Computed values

| compound | system | method | remark | result |
|---|---|---|---|---|
| polar orthorhombic (Pca21) Hf0.5Zr0.5O2 with Al on 6.25% of the cation sites and compensating vacancies on 1.56% of the O sites | clamped to the polar phase's (001) plane at 0% biaxial strain, in its own lowest orientation, one quasi-random Hf15Zr15Al2O63 cell | DFT (r2SCAN) | not checked against measurements | shortest lattice parameter of the pseudocubic cell 5.030 Å; intermediate pseudo-cubic cell parameter 5.065 Å; longest cell edge in the pseudocubic setting 5.261 Å |
| baddeleyite-type hafnia | pair made of a missing oxygen atom and zirconium on the hafnium site, O site with Hf coordination number 4 and average bond distance 2.20 Å, supercell moment 1 μB for charge +1, 0 μB for charge 0, metastable atomic arrangement for charge +1 | hybrid DFT (HSE06) | the host also self-traps holes; such values missed their lab check | 0 K emission peak width (FWHM) for capture of a VBM hole by the 0 charge state 0.49 eV |
| Ir single atom on defective free-standing 1H-MoTe2 monolayer with one missing Mo atom | - | r²SCAN+rVV10 | this method missed its lab check | E_ads at the most favorable site, referenced to the isolated atom, positive for binding 9.76 eV; ETS (through-sheet penetration, free atom = 0) -4.98 eV; energy of the Ir atom at its global minimum site, bulk Ir as reference -2.17 eV; energy change on moving one Ir atom from the bulk to the transition state for crossing the sheet 2.60 eV; ΔE_min (ref. adatom on pristine sheet) -6.31 eV; energy relative to an adatom on the pristine sheet at the transition state for passing through -1.53 eV |
| diamond-cubic germanium | pair made of phosphorus on a lattice site and nitrogen on a lattice site, most favourable atomic arrangement for each defect charge | DFT (r2SCAN) | - | Ω_rel at q = 0 -22.3 Å^3; slope of the defect formation energy versus biaxial strain in the (001) plane (tensile positive) for charge state 0 130 meV/%; dE_f/dε for uniaxial stress ∥ [110] (ε > 0 in tension, q = 0, min. over orientations) -11 meV/%; rate of change of the formation energy with uniaxial-stress tensile strain along [110], q = 0, highest value over orientations 139 meV/% |
| (111) superlattice composed of the perovskites SrTiO3 and CaTiO3 | 2/2 cation-plane stacking, zero stress, P1 symmetry, pseudocubic a ≤ b ≤ c | r²SCAN+rVV10 | not checked against measurements; functionals disagree on whether it's polar; the cell is polar, so this may be a frozen ferroelectric's response; omits the quantum motion that keeps real SrTiO3 non-polar | polarization estimated from nominal ionic charges 2.8 μC/cm² |
| near-interfacial V_O in an amorphous HfO2/InGaZnO4 bilayer, both layers amorphous | 1.1 Å into the amorphous HfO2 from interface 1, total charge +2, reaction: H in the O vacancy + H on a nearby anion → the vacancy + H2 | HISS + transition-state theory with a kT/h prefactor | one path at one site in one model; the H2 is bound to the site; not checked against measurements | base-10 logarithm of the zero-point-corrected forward rate in s⁻¹ at 125 °C 4.4; base-10 logarithm of the zero-point-corrected forward rate in s⁻¹ at 400 °C 8.1 |
| clean Cu(100) single-crystal surface | ordered monolayer of the alkyne C6H10 (R-C≡CH → RCC* + ½ H2, R = butyl), coverage 4.51 molecules nm⁻², 2 per surface cell | optB88-vdW on rev-vdW-DF2 geometries | not checked against measurements; noisy by about 0.05 eV | work function of the bare surface 4.83 eV |
| a (001) superlattice of rutile TiO2 and SnO2 | 1 and 1 cation planes in turn, stress-free, space group Cmm2 | DFT-PBEsol | not checked against measurements | lowest optical phonon frequency ω(Γ) for the 24-atom cell with no LO-TO correction 52 cm⁻¹; highest zone-centre optical phonon frequency in the 24-atom cell without LO-TO splitting 769 cm⁻¹ |